Simulation summary

- gaseous BCl2(NC4H8), name: dichloro(pyrrolidino)borane: CCSD(T)//ωB97X-D3(BJ) (remark: not checked against measurements) adiabatic ionization energy 8.94 eV
- gaseous NbF3(OtBu), name: (tert-butoxo)trifluoroniobium: ωB97M-V//ωB97X-D3(BJ) (remark: not checked against measurements) adiabatic ionization energy 6.79 eV
- gaseous Zr(vinyl)(NMe2)2, name: bis(dimethylamido)(vinyl)zirconium: ωB97M-V//ωB97X-D3(BJ) (remark: not checked against measurements) adiabatic ionization energy 5.33 eV
- gaseous LaCl2(py), name: dichloro(pyridine)lanthanum: ωB97M-V//ωB97X-D3(BJ) (remark: not checked against measurements) adiabatic ionisation potential (AIP) for forming the rearranged cation 5.38 eV
- gaseous LaH(iPr), name: hydrido(isopropyl)lanthanum: ωB97M-V//ωB97X-D3(BJ) (remark: not checked against measurements) adiabatic ionization energy 4.87 eV
- gaseous SO3, name: sulfur trioxide: B2GP-PLYP-D3(BJ)//ωB97X-D3(BJ) (remark: not checked against measurements; this method's vertical and adiabatic electronic energies are in an impossible order, so at least one is poor) adiabatic ionization energy 12.97 eV
- gaseous Cr(CO)4(NCMe), name: (acetonitrile)tetracarbonylchromium: r2SCAN-D4//ωB97X-D3(BJ) (remark: not checked against measurements; the double hybrid and the other functionals disagree; a ground state's spin is unsure) adiabatic ionization energy 7.27 eV
- gaseous WF5(thf), name: pentafluoro(tetrahydrofuran)tungsten: ωB97M-V//ωB97X-D3(BJ) (remark: not checked against measurements) adiabatic ionization energy 7.78 eV